When a neutral C vacancy defect (Vac_C) (next to 6 Hf) in rhombohedral Hf4MoC3N2 (R-3m, No. 166) (30-atom cell, from the pure elements) is calculated with GGA-PBEsol, the E_f is 2.15 eV. When the (101) surface of Ta4IrCo (P4/mcc) (3.9 Å film) is calculated with LDA, the WF is 3.93 eV. We ran HSE06+D3 on monoclinic Bi2SSeTe (Pm, No. 6) and found that its average volume per atom is 30.1 Å³/atom. When Cu-site Fe (Fe_Cu) in tetragonal Ni3Cu (P4/mmm, No. 123) (1 in 8) is calculated with r²SCAN, the electronic DOS in a window of about ±0.4 eV centered on the Fermi energy is 0.972 states/eV per atom, the spin polarization near E_F is -68.55 %, the net spin magnetic moment per cell is 18.95 μB and the maximum spin magnetic moment on a single atom is 3.167 μB. When monoclinic KBiSSe (Cm, No. 8) is calculated with GGA-PBEsol, the lattice constant a is 14.43 Å, the cell length b is 8.328 Å, the unit cell dimension c is 8.907 Å, the crystal density is 5.296 g/cm³, the nearest-neighbor distance averaged over all atoms is 2.943 Å and the conventional unit cell angle β is 122.7 deg. We ran r²SCAN on Al-site Hg (Hg_Al) in hexagonal Al2C (P6_3/mmc, No. 194) (1 in 36) and found that its lattice constant a is 3.143 Å, its unit cell dimension c is 9.341 Å, its mean dopant–neighbour distance over the 3 closest atoms is 2.460 Å and its change in average atomic volume is 1.481 %. We ran r²SCAN on orthorhombic Sc4CSeS (Imma, No. 74) and found that its electronic DOS in a window of about ±0.4 eV centered on the Fermi energy is 0.545 states/eV per atom. When the (111) surface of cubic tricopper silicide (Pm-3m, No. 221) (8.3 Å film) is calculated with r²SCAN, the electronic DOS in a window of about ±0.2 eV centered on the Fermi energy is 0.337 states/eV per atom. We ran SOGGA on N-site As (As_N) (site 4 of 4) in trigonal VW4CN4 (P3m1, No. 156) (1 in 16) (remark: doubtful: it includes the strain energy of another functional's geometry) and found that its substitution energy E_sub is 3.97 eV. We ran r²SCAN on the (100) surface of monoclinic In2Ga2S5Se (C2, No. 5) (18.6 Å film) (remark: doubtful: two programs disagree under PBEsol) and found that its surface energy γ is 0.05 J/m^2. We ran HSE on Au-site Cd (Cd_Au) (6-fold site) in monoclinic Ca2Au9Sn (C2/m, No. 12) (1 in 27) (remark: doubtful: the cells may differ in a second way, such as a distortion that only some of them made, so their differences needn't come from the stated change) and found that its electronic DOS in a window of about ±0.4 eV centered on the Fermi energy is 0.301 states/eV per atom. We ran r²SCAN on monoclinic TaNb3Co4 (Pm, No. 6) and found that its average volume per atom is 14.2 Å³/atom. We ran r²SCAN on tetragonal CuZnCr4S8 (I-4m2, No. 119) and found that its electronic DOS in a window of about ±0.4 eV centered on the Fermi energy is 0.290 states/eV per atom, its spin polarization near E_F is 81.14 % and its maximum spin magnetic moment on a single atom is 2.948 μB. When the (11-20) surface of rhombohedral PtBi2Se (R-3m, No. 166) (4.0 Å film) is calculated with r2SCAN+SOC (remark: doubtful: it includes the strain energy of another functional's geometry), the surface energy γ is 0.30 J/m^2. We ran r²SCAN on the (110) surface of KAuC2 (P4/mmm) (6.0 Å film) and found that its E_vac − E_CBM is 2.50 eV. We ran MS-PBEl on cubic NaPt3O4 (Pm-3n, No. 223) and found that its electronic DOS in a window of about ±0.4 eV centered on the Fermi energy is 0.174 states/eV per atom.